[r2SCAN meta-GGA] Bi4O3(BO3)2 [P21/c]: strongest IR peak position = 1254 cm-1, intensity of the strongest infrared line = 2346 km/mol, summed IR intensity ΣI_IR = 16035 km/mol, largest ωLO among the polar modes = 1330 cm-1
[HSE06 + SOC] BiRhTeO₆ [P-31c, no. 163], positive charge carriers (holes): thermoelectric power at 900 K and a carrier density of 1e+18 cm⁻³ = 756 μV/K, thermoelectric power at 900 K and a carrier density of 1e+19 cm⁻³ = 558 μV/K, thermoelectric power at 900 K and a carrier density of 1e+20 cm⁻³ = 360 μV/K, thermoelectric power at 900 K and a carrier density of 1e+21 cm⁻³ = 164 μV/K
[r2SCAN + SOC] Na₃As [P6₃/mmc, no. 194], electron transport (remark: The undoped crystal's own electrons and holes change the coefficient by 10 μV/K or more up to 10¹⁸ per cm³ at 900 K, and the second set's often at heavier doping and lower temperature too. Those values hang on the gap, and on giving electrons and holes the same relaxation time. r2SCAN usually makes a gap too narrow. HSE06 gives these bands a gap of 0.66 eV): thermoelectric power at 600 K and a carrier density of 1e+18 cm⁻³ = -301 μV/K, thermoelectric power at 600 K and a carrier density of 1e+19 cm⁻³ = -132 μV/K, thermoelectric power at 600 K and a carrier density of 1e+20 cm⁻³ = -45 μV/K
[r2SCAN+U] GaCrSbO6 [P42nm], at 300 K: cutoff frequency for 50% of the phonon heat transport = 92 cm-1, cutoff frequency for 90% of the phonon heat transport = 211 cm-1
[r2SCAN meta-GGA] triclinic CuWO4 [P-1], at 300 K: median velocity of phonons carrying heat along the best-conducting direction = 2.1 km s⁻¹, median τ of heat-carrying phonons along the κ_max direction = 11 ps
[r2SCAN meta-GGA] YAg₂ScS₄ [P2/m, no. 10] (remark: has imaginary modes): maximum imaginary frequency in the phonon spectrum (given as negative) = -22 cm-1, largest phonon frequency in the Brillouin zone = 333 cm-1, highest LO phonon frequency at Γ = 331 cm-1
[r2SCAN+rVV10] YbOBr [P4/nmm], at 300 K: lattice thermal conductivity κL in the a direction = 8.6 W/(m·K), LTC along the b-axis = 8.6 W/(m·K), κ_lat (c axis) = 0.64 W/(m·K)
[r2SCAN meta-GGA] SrVO₃Cl [Pnma, no. 62], 300 K: median free path of the heat carriers = 3.7 nm, κ-weighted median phonon speed = 2.6 km s⁻¹, median lifetime of the phonons responsible for heat conduction = 1.7 ps
[r2SCAN meta-GGA] BaCu₂SnS₄ [C2, no. 5]: maximum longitudinal piezoelectric stress coefficient = 0.31 C m⁻², maximum longitudinal piezoelectric strain coefficient = 6.2 pC/N, maximum shear piezoelectric coefficient d = 16.0 pC/N, abs(dh) = 2.2 pC/N, maximum longitudinal piezoelectric voltage coefficient = 64.2 mV m/N, maximum piezoelectric coupling k² for the thickness mode = 1.1 %
[HSE06 hybrid DFT] SrRuIrO₆ [P312, no. 149]: electronic contribution to the dielectric constant = 7.05, optical index n = 2.65, birefringence Δn = 1.133, normal-incidence reflectance below the band gap = 0.205, electronic contribution to the polarizability = 19.9 Å³ per formula unit
[r2SCAN + SOC] MgNb₂O₆ [C2/m, no. 12], positive charge carriers (holes): peak thermoelectric power factor per relaxation time at 300 K = 29 ×10¹⁰ W/(m K² s), peak thermoelectric power factor per relaxation time at 600 K = 44 ×10¹⁰ W/(m K² s), peak thermoelectric power factor per relaxation time at 900 K = 46 ×10¹⁰ W/(m K² s)
[r2SCAN + SOC] Cs₂AgInCl₆ double perovskite, electron transport: thermoelectric power at 300 K and a carrier density of 1e+18 cm⁻³ = -339 μV/K, thermoelectric power at 300 K and a carrier density of 1e+19 cm⁻³ = -156 μV/K, thermoelectric power at 300 K and a carrier density of 1e+20 cm⁻³ = -43 μV/K